First-principles data

When N at a vacancy of Cu near Cu on Al's site in trigonal Al3Cu2 (P-3m1) (replacing a single Al atom at Wyckoff position 2d) is calculated with RPBE (remark: not checked against measurements), the formation energy relative to that of interstitial N next to a vacancy of Al, vacancy on the 2d Al site, in a hole beside the vacant site is -1.21 eV.